According to r²SCAN, the Σ7 (321) symmetric tilt boundary about [-111] in CsCl-type NiAl with sulfur in place of nickel (1.09 solute atoms per nm²) (remark: not checked against measurements) has a segregation energy relative to the equivalent site in bulk NiAl (negative if bound), most stable site of -1.66 eV.